DFT results

CuFeCoGe2 (space group Pmma), Li substituting for Cu, 12.5% Li | vdW-DF3-opt1 | D(E) averaged from about 0.4 eV below to about 0.4 eV above EF: 0.643 states/eV per atom
Sc4SbBi3 (space group P2/c, no. 13), Pb-for-Sc substitution (next to 5 Bi and 1 Sb), 4.17% Pb doping | r2SCAN meta-GGA | D(E) averaged from about 0.4 eV below to about 0.4 eV above EF: 0.170 states/eV per atom
SrAu4Sb (space group F-43m, no. 216), neutral interstitial O, 24 atoms per supercell | HSE06 hybrid DFT | D(E) averaged from about 0.4 eV below to about 0.4 eV above EF: 0.216 states/eV per atom
ZrTaNb4N6 (space group P3m1, no. 156) | HSE06 hybrid DFT | D(E) averaged from about 0.4 eV below to about 0.4 eV above EF: 0.173 states/eV per atom